First-principles data

Compound & Space group & Functional & E$_{form}$ [eV atom⁻¹] \\
\hline
Li$_4$PN$_3$ & No. 9 & r2SCAN & -0.83 \\
CsLiYCl5 & C2/c & r²SCAN+rVV10 & -2.47 \\
In$_5$TlSe$_7$ & No. 11 & r²SCAN+rVV10 & -0.68 \\
UCuRbSe$_3$ & No. 63 & r²SCAN+rVV10 & -1.32 \\
EuCs$_3$F$_6$ & No. 166 & r2SCAN & -3.34 \\
Cr$_2$EuRbO$_8$ & No. 12 & r2SCAN & -2.25 \\
SnCu$_4$Y$_2$Ge$_3$ & No. 115 & r2SCAN & -0.47 \\
Y$_4$CTe$_2$S & No. 10 & r2SCAN & -1.54 \\
Hg2ZnCl6 & C2/c & r²SCAN+rVV10 & -0.99 \\
Sc2Pt2In3Ge & Cm & r2SCAN & -0.76 \\
LiMg3Ag & Cmcm & r2SCAN & -0.16 \\
BiCuTeO6 & P2/c & r2SCAN & -0.86 \\
InIr$_2$RhMg$_2$Y$_3$ & No. 38 & r2SCAN & -0.73 \\
In$_2$BeSe$_4$ & No. 121 & r²SCAN+rVV10 & -0.75 \\
GaPt$_3$La$_2$ & No. 69 & r2SCAN & -1.13 \\
CaBaSb$_4$ & No. 6 & r²SCAN+rVV10 & -0.81 \\
MgCeBa$_3$S$_6$ & No. 167 & r²SCAN+rVV10 & -2.26 \\
IrLaSi$_2$ & No. 166 & r2SCAN & -0.98 \\
IrAmNaH$_6$ & No. 216 & r2SCAN & -0.57 \\
GaIrFeTa & No. 216 & r2SCAN & -0.44 \\
ZnVY$_2$N & No. 123 & r2SCAN & -0.88 \\
FeBa$_2$O$_4$ & No. 62 & r²SCAN+U & -2.40 \\
SrBiCuSe3 & P21/m & r²SCAN+rVV10 & -0.99 \\
C$_{25}$H$_{28}$O$_4$ & No. 1 & r²SCAN+rVV10 & -0.19 \\
AgBaN & No. 12 & r²SCAN+rVV10 & -0.44 \\
AgCaAs & No. 194 & r2SCAN & -0.86 \\
Ir$_4$CaP$_3$ & No. 123 & r2SCAN & -0.75 \\
Zn$_5$Ag$_2$ & No. 12 & r2SCAN & -0.01 \\
BiRhBa & No. 12 & r²SCAN+rVV10 & -0.69 \\
MnW$_5$ & No. 65 & r2SCAN & 0.11 \\
Ni$_9$CaSr$_2$ & No. 166 & r2SCAN & 0.00 \\
Sn$_7$Pt$_2$La$_3$ & No. 65 & r2SCAN & -0.80 \\